{"formula": "Ti6RhIn", "sg": "Pm-3", "xc": "r2SCAN", "remark": "the magnetic order is undecided", "largest atomic magnetic moment [Bohr magnetons]": 0.41, "μ0M [T]": 0.29, "unsigned degree of spin polarisation at EF [%]": 26, "energy gain of the FM state over the most stable alternative spin configuration [meV per magnetic atom]": 1}
{"formula": "MnSc2Se2S2", "sg": "Cm", "xc": "r2SCAN", "largest atomic magnetic moment [Bohr magnetons]": 4.30, "μ0M [T]": 0.00, "energy gain of the FM state over the most stable alternative spin configuration [meV per magnetic atom]": -16}
{"formula": "Cs4Fe5Ge4Si3O24", "sg": "P-1", "xc": "r2SCAN+U", "remark": "the magnetic order is undecided", "largest atomic magnetic moment [Bohr magnetons]": 3.81, "μ0M [T]": 0.00, "energy gain of the FM state over the most stable alternative spin configuration [meV per magnetic atom]": -33}
{"formula": "AgPt3F16", "sg": "P-1", "xc": "r2SCAN", "remark": "the magnetic order is undecided", "largest atomic magnetic moment [Bohr magnetons]": 0.48, "μ0M [T]": 0.13, "unsigned degree of spin polarisation at EF [%]": 100, "energy gain of the FM state over the most stable alternative spin configuration [meV per magnetic atom]": 2}
{"formula": "NiV9O15", "sg": "P-1", "xc": "r2SCAN", "remark": "the magnetic order is undecided", "largest atomic magnetic moment [Bohr magnetons]": 1.50, "μ0M [T]": 0.71, "unsigned degree of spin polarisation at EF [%]": 100, "energy gain of the FM state over the most stable alternative spin configuration [meV per magnetic atom]": -23}
{"formula": "VAs2", "sg": "I4/mcm", "xc": "r2SCAN", "largest atomic magnetic moment [Bohr magnetons]": 1.46, "μ0M [T]": 0.00, "unsigned degree of spin polarisation at EF [%]": 0.00, "energy gain of the FM state over the most stable alternative spin configuration [meV per magnetic atom]": -110}
{"formula": "Be11CrSe12", "sg": "Fdd2", "xc": "r2SCANh", "remark": "the magnetic order is undecided", "largest atomic magnetic moment [Bohr magnetons]": 3.64, "μ0M [T]": 0.10, "energy gain of the FM state over the most stable alternative spin configuration [meV per magnetic atom]": 0.0}
{"formula": "CrCoAs", "sg": "P-62m", "xc": "r2SCAN", "largest atomic magnetic moment [Bohr magnetons]": 3.13, "μ0M [T]": 1.25, "unsigned degree of spin polarisation at EF [%]": 44, "energy gain of the FM state over the most stable alternative spin configuration [meV per magnetic atom]": 33}